{"compound": "Zr3NbC4", "space_group": "R-3m", "system": "neutral Zr-on-Nb antisite, 32-atom cell, from the pure elements", "method": "PBE", "defect formation enthalpy ΔH_f [eV]": -0.61}
{"compound": "cubic Ga2RuLi(110) slab", "space_group": "Fm-3m", "system": "8.6 Å film", "method": "PBE", "theoretical band gap E_g [eV]": 0.00}